Computed values

glassy InGaZnO4, O atom (bonded to 2 Ga and 2 Zn; 2.77 Å from the defect) at interstitial H (charge +1; as a hydroxyl; nearest metals Ga at 2.5 Å, Zn at 2.6 Å, Zn at 2.7 Å, In at 2.7 Å and Zn at 3.1 Å) by r²SCAN (remark: not checked against measurements; a learned potential made the glass; without the cell's charged background, about 0.2 eV higher per unit of positive charge; with the core hole its sign may differ) => initial-state O 1s binding energy relative to the average for oxygen in the defect-free film -0.17 eV, O 1s binding energy shift in the initial-state approximation, relative to the same atom without the defect 0.09 eV